[SevenNet-l3i5 (machine-learned potential)] HfWTi₂O₈ (space group No. 44), under uniaxial strain of -2.4% in the [010] direction: energy relative to the unstrained structure = 7.219 meV/atom, uniaxial stress (+ tensile, − compressive) = -8.424 GPa
[EAM (force field)] Mg2Cu (space group P6222), +2% uniaxial strain along [1-100], other dimensions held (remark: doubtful: it relaxed to a cell whose proportions differ from the given one's by over 8%): energy relative to the unstrained structure = 1.589 meV/atom, uniaxial stress (+ tensile, − compressive) = 1.258 GPa
[WC] wurtzite lithium fluoride, (11-20) in-plane biaxial strain of +2%, no out-of-plane cell relaxation: energy relative to the unstrained structure = 2.069 meV/atom, average in-plane stress (tensile positive) = 2.076 GPa
[SevenNet-l3i5 (machine-learned potential)] TaNb₂WRu₂ (space group No. 99), (110)-plane biaxial strain: +0.75%: energy relative to the unstrained structure = 1.353 meV/atom, average in-plane stress (tensile positive) = 1.706 GPa
[EAM (force field)] Fe₂PtNi₅ (space group No. 25), under uniaxial strain of +1% in the [001] direction: energy relative to the unstrained structure = 0.284 meV/atom, uniaxial stress (+ tensile, − compressive) = 0.839 GPa
[PET-OMat-S (machine-learned potential)] Au₃Cu₃Sn₂ (space group No. 187), (0001)-plane biaxial strain: -1%: energy relative to the unstrained structure = 0.703 meV/atom, average in-plane stress (tensile positive) = -0.678 GPa
[rigid-ion Morse (force field)] Mg₂SnSiO₆ (space group No. 146), under uniaxial strain of +3.6% in the [0001] direction: energy relative to the unstrained structure = 9.152 meV/atom, uniaxial stress (+ tensile, − compressive) = 7.790 GPa
[MACE-MPA-0+D3(BJ) (machine-learned potential)] La₂YLuO₆ (space group No. 6), under uniaxial strain of -3% in the [001] direction: energy relative to the unstrained structure = 4.354 meV/atom, uniaxial stress (+ tensile, − compressive) = -3.268 GPa
[MACE-MPA-0 (machine-learned potential)] L12 MgAg₃ (space group No. 221), (001)-plane biaxial strain: +1%: energy relative to the unstrained structure = 0.588 meV/atom, average in-plane stress (tensile positive) = 0.500 GPa
[PET-OMat-S (machine-learned potential)] RuV3O8 (space group Cmmm), -1.5% uniaxial strain along [001] (remark: doubtful: it relaxed to a cell whose proportions differ from the given one's by over 8%): energy relative to the unstrained structure = 1.579 meV/atom, uniaxial stress (+ tensile, − compressive) = -3.217 GPa
[r²SCAN] wurtzite gallium(III) antimonide (space group No. 186), +2.4% [11-20] uniaxial strain, lateral dimensions fixed: energy relative to the unstrained structure = 4.875 meV/atom, uniaxial stress (+ tensile, − compressive) = 2.298 GPa
[SevenNet-l3i5+D3(BJ) (machine-learned potential)] willemite-II trisilicon tetranitride, (111)-plane biaxial strain: +1%: energy relative to the unstrained structure = 3.610 meV/atom, average in-plane stress (tensile positive) = 5.955 GPa
[SevenNet-l3i5+D3(BJ) (machine-learned potential)] TiSn₂S₃Se₃ (space group No. 156), under uniaxial strain of -2.4% in the [1-100] direction: energy relative to the unstrained structure = 3.756 meV/atom, uniaxial stress (+ tensile, − compressive) = -2.211 GPa
[LDA] InAlN₂ (space group No. 156), (0001)-plane biaxial strain: +0.75%: energy relative to the unstrained structure = 1.370 meV/atom, average in-plane stress (tensile positive) = 2.443 GPa
[SevenNet-0 (machine-learned potential)] Ti₅Ge₃ (space group No. 193), under uniaxial strain of +3% in the [0001] direction: energy relative to the unstrained structure = 6.244 meV/atom, uniaxial stress (+ tensile, − compressive) = 4.090 GPa
[LDA] MgCdZnO₃ (space group No. 156), (11-20)-plane biaxial strain: -1%: energy relative to the unstrained structure = 1.970 meV/atom, average in-plane stress (tensile positive) = -3.015 GPa
[GGA-PBE] zinc-blende indium monoantimonide (space group No. 216), under uniaxial strain of +2.4% in the [111] direction: energy relative to the unstrained structure = 4.013 meV/atom, uniaxial stress (+ tensile, − compressive) = 1.484 GPa
[revTPSS] TaIrAl₂ (space group No. 119), +2.4% [110] uniaxial strain, lateral dimensions fixed (remark: doubtful: it includes the strain energy of another functional's geometry): energy relative to the unstrained structure = 8.372 meV/atom
[PET-OMat-S+D3(BJ) (machine-learned potential)] BaPbTi2O6 (space group I4mm), +1.6% biaxial strain in the (001) plane, other dimensions held: energy relative to the unstrained structure = 6.924 meV/atom, average in-plane stress (tensile positive) = 5.119 GPa
[PBE+D3(BJ)-ATM] cubic gallium mononitride, (001) in-plane biaxial strain of +2.4%, no out-of-plane cell relaxation: energy relative to the unstrained structure = 15.75 meV/atom, average in-plane stress (tensile positive) = 8.649 GPa
[PET-OMat-S+D3(BJ) (machine-learned potential)] diindium trisulfide (space group No. 167), (10-10)-plane biaxial strain: -1%: energy relative to the unstrained structure = 1.447 meV/atom, average in-plane stress (tensile positive) = -1.047 GPa
[PET-OMAD-S+D3(BJ) (machine-learned potential)] Cu₂InGaSe₄ (space group No. 82), (110)-plane biaxial strain: -0.75%: energy relative to the unstrained structure = 0.817 meV/atom, average in-plane stress (tensile positive) = -0.799 GPa
[PET-OMAD-S (machine-learned potential)] lithium gallium disulfide (space group No. 4), under uniaxial strain of +3.6% in the [100] direction: energy relative to the unstrained structure = 4.420 meV/atom, uniaxial stress (+ tensile, − compressive) = 1.965 GPa
[MACE-MPA-0 (machine-learned potential)] Ge3Si3N8 (space group C2), +0.8% uniaxial strain along [001]: energy relative to the unstrained structure = 0.419 meV/atom, uniaxial stress (+ tensile, − compressive) = 1.578 GPa
[GGA-PBEsol] wurtzite AlAs (space group P63mc), +4.5% shear strain between [0001] and [11-20]: energy relative to the unstrained structure = 4.482 meV/atom, shearing stress = 1.391 GPa
[GGA-PBEsol] Sc2AgGeN4 (space group P-6m2), +2.25% shear strain between [0001] and [11-20]: energy relative to the unstrained structure = 1.306 meV/atom, shearing stress = 1.463 GPa
[MACE-MPA-0+D3(BJ) (machine-learned potential)] magnesium titanium trioxide (space group No. 12), (001)-plane biaxial strain: +2%: energy relative to the unstrained structure = 7.085 meV/atom, average in-plane stress (tensile positive) = 5.019 GPa
[GGA-PBEsol] In₂AlSbAs₂ (space group No. 156), (0001)-plane biaxial strain: +0.8%: energy relative to the unstrained structure = 1.189 meV/atom, average in-plane stress (tensile positive) = 0.846 GPa
[CHGNet 0.3.0 (machine-learned potential)] ThPt2Si2 (space group P4/nmm), -2% biaxial strain in the (001) plane: energy relative to the unstrained structure = 3.704 meV/atom, average in-plane stress (tensile positive) = -1.752 GPa
[MACE-MPA-0 (machine-learned potential)] La2CoAlO6 (space group P4/mmm), -1% biaxial strain in the (100) plane: energy relative to the unstrained structure = 2.367 meV/atom, average in-plane stress (tensile positive) = -3.434 GPa
[PBE+D3(BJ)] AgBiPCl (space group Pmn21), +1.5% uniaxial strain along [100], other dimensions held: energy relative to the unstrained structure = 1.218 meV/atom, uniaxial stress (+ tensile, − compressive) = 1.102 GPa
[PET-MAD-S 1.6 (machine-learned potential)] TaNbC₂ (space group No. 166), (0001)-plane biaxial strain: +2.25%: energy relative to the unstrained structure = 12.04 meV/atom, average in-plane stress (tensile positive) = 8.021 GPa